amorphous InGaZnO4 bearing 6.9 OH groups per square nanometer, Cl atom (bonded to Si; accepting 2 H bonds from O; one of 2 alike) of intact adsorbed Si2Cl6, coverage = 0.86/nm2
functional: r2SCAN+rVV10
remark: one small patch, and a learned potential made the glass; the surface is metastable, as it has a lower form; at best metastable, as a reacted form is lower; a bond of the surface opens
bonded Cl–Si distance: 2.22 Å
shortest H···acceptor distance among hydrogen bonds accepted from O: 2.30 Å
height above the topmost non-hydrogen atom of the adsorbate-free surface: 0.9 Å

ZrSiO4 (I41/amd), vacancy of O, in its lowest form at each charge
functional: r²SCAN
remark: not checked against measurements
defect relaxation volume for q = 0: -3.1 Å^3
formation energy sensitivity to equibiaxial tensile strain in the (001) plane for the defect with charge 0, ∂E_form/∂ε: 37 meV/%
strain sensitivity of the defect formation energy under [100] uniaxial tensile stress, signed minimum over orientations (q = 0): 12 meV/%
highest slope of formation energy vs. tensile strain among defect orientations, uniaxial stress along [100], charge 0: 23 meV/%

surface reaction CH2C(CH2)OH_ads → CH2C(CH)OH_ads + H_ads on single-crystal Ni(111)
functional: rev-vdW-DF2
remark: this method missed its lab check
reaction barrier measured from the adsorbed reactant: 0.52 eV

a-HfF4, reaction HfBr* + F* + HBr(g) → HfBr2* + HF(g) at a top Hf atom (originally bonded to 6 F), surface area of 1.39 nm² per cell
functional: HSE06-D3(BJ)//r2SCAN+rVV10
remark: not checked against measurements; one site of one small amorphous model
reaction energy for uptake of the ligand: 0.13 eV

the aqueous conversion of [Ce(C2O4)2(H2O)4]⁻ (dodecahedral, doublet, ligand bound by 4 carboxyl O) to [Ce(C2O4)2(H2O)3]⁻ (capped octahedral, doublet, ligand bound by 4 carboxyl O), balanced by liquid water; ligand, in any protonation state: oxalate
functional: ωB97M-V/SMD//B3LYP-D4 with no outer waters
remark: not checked against measurements
ΔG°(25 °C): 2.0 kJ mol⁻¹

tetragonal CaAl4 (I4/mmm, No. 139), vacant aluminum site
functional: r²SCAN
remark: this method missed its lab check on diffusion in compounds
E_f,eff (300 °C, stoichiometric composition): 0.67 eV

7 C atoms per nm² between two hcp Ru(0001) crystals, written bottom/top, parallel close-packed rows
functional: r²SCAN
remark: an idealized interface
Bader charge per area on the C (positive = electron loss): -6.1 e/nm²

a-In–Ga–Zn–O with cation ratio In:Ga:Zn = 1:1:2, Zn atom (bonded to 5 O at 2.00 to 2.25 Å), melt-quench model no. 4, without defects
functional: r²SCAN
remark: such values missed their lab check; a learned potential made the glass
⁶⁷Zn quadrupolar coupling constant C_Q: -9.7 MHz
ηQ: 0.74

gas-phase electron-impact dissociative ionization e + GaCl(OH) → GaCl⁺ + OH + 2e
functional: CCSD(T)//ωB97X-D3(BJ)
remark: not checked against measurements
thermochemical onset at 0 K: 12.00 eV

reaction Mo(CH2CHCH2)(Cp)* → Mo(Cp)* + CH2CHCH2* on Mo(110)
functional: rev-vdW-DF2
remark: this method missed its lab check
reaction barrier measured from the adsorbed reactant: 0.58 eV

F replacing O in the TiN(001) / a-HfO2 / TiN(001) stack, N = 8.6×10¹³ cm⁻², a-HfO2 site coordinated to 3 Hf, 4.5 Å from the electrode's outermost plane at interface 1
functional: HSE
remark: one site in one model; includes a wider rearrangement of the stack; far spins add noise; not checked against measurements
defect formation energy at the electrode Fermi level, referenced to F2 and O2 molecules: -0.68 eV

a-In–Ga–Zn–O with cation ratio In:Ga:Zn = 2:1:2, Zn atom (neighbours O at 2.03, 2.05, 2.06 and 2.09 Å; nearest metal In at 2.97 Å; 2.15 Å from the defect) at an O vacancy (charge +1; the missing O was bonded to 2 Ga and 1 Zn; nearest metals Ga at 1.6 Å, Zn at 2.2 Å, Ga at 2.7 Å, Zn at 2.9 Å and Ga at 3.4 Å)
functional: r²SCAN
remark: a learned potential made the glass; this form is never the stable one in HSE06
atomic s spin population ρs in the PAW sphere: 0.009 electrons
p-electron spin moment of the atom within its PAW sphere: 0.012 electrons
d contribution to the atomic spin moment inside the PAW sphere: 0.013 electrons

gaseous TeCl4⁺, doublet, cation of: tellurium tetrachloride
functional: ωB97X-D3(BJ)
Hirshfeld charge on Te: 0.75 e
minimum Hirshfeld atomic charge q(Cl): 0.04 e
most positive Hirshfeld charge on a single Cl atom: 0.08 e
Hirshfeld ρs(Te): 0.21
lowest Hirshfeld spin population on a single Cl atom: 0.03
highest Cl Hirshfeld spin population: 0.36

polar orthorhombic (Pca21) Hf0.5Zr0.5O2 with V on 6.25% of the cation sites and N on 3.12% of the anion sites, stress-free, one quasi-random Hf15Zr15V2O62N2 cell
functional: r2SCAN+rVV10
remark: not checked against measurements
Hill-averaged bulk modulus: 192 GPa
Hill shear modulus, GH: 104 GPa

gas-phase reaction PH2(NH2) → PH + NH3
functional: r2SCAN-D4//PBE0-D3(BJ)
remark: not checked against measurements
reaction enthalpy ΔHr at T = 298 K: 185.1 kJ mol⁻¹

oxygen-vacancy–fluorine complex near the amorphous SiO2/amorphous InGaZnO4 interface (model no. 2), a-InGaZnO4 side of interface 2, d = 3.4 Å
functional: HSE
remark: one site in one model; includes a wider rearrangement of the stack; a lower structure may be missing; not checked against measurements
binding energy of F relative to interstitial F at 7.0 Å into the amorphous InGaZnO4, positive for bound, EF at the a-InGaZnO4 VBM: -0.52 eV
F dissociation energy to interstitial F 7.0 Å into a-InGaZnO4, EF at mid-gap of a-InGaZnO4: 2.56 eV